crystal  symmetry  system  functional  remark  result
In2TeSe2  I41md  N on Te's site  HSE06  -  (0/-) acceptor level above the valence band 1.46 eV; (0/-) acceptor level below the conduction band 0.75 eV
AlBiS₃(10-1) surface  P2₁/c, No. 14  outermost layer S, subsurface S and S, from the bulk band edges  HSE06  -  ionization energy 6.77 eV
Ba2MgBi2  Cmc21  interstitial Ba  HSE06  further charges may be stable  (2+/+) double donor level above the valence band 0.92 eV; (2+/+) double donor level below the conduction band 0.03 eV; (+/0) donor level above the valence band 0.95 eV; (+/0) donor level below the conduction band 0.00 eV
Zn5Se4S  R3m  interstitial H  r2SCAN with HSE06 band edges  -  (+/-) transition level above the valence band 1.55 eV; (+/-) transition level below the conduction band 0.91 eV
GdTa7O19  P-6c2  neutral O vacancy, site 4h at 1/3 2/3 0.17, O-rich  r2SCAN  -  E_f 4.70 eV
BiGaS₆Y₂(20-1) surface  P2₁/m, No. 11  outermost layer S, subsurface Bi, from the bulk band edges  r2SCAN+rVV10  -  electron affinity χ 4.33 eV
Na2CdCl4  Pbam  (010) surface, ending in Cl over Na  r2SCAN  -  mean tensile surface stress (τ11 + τ22)/2 -0.2 N/m
27R-CSi  R3m, No. 160  B_C, on the 3a site, fractional coordinates 0, 0, 0.03  r2SCAN with HSE06 band edges  -  number of unpaired electrons in the +1 charge state 0.00; number of unpaired electrons in the 0 charge state 1; number of unpaired electrons in the -1 charge state 0.00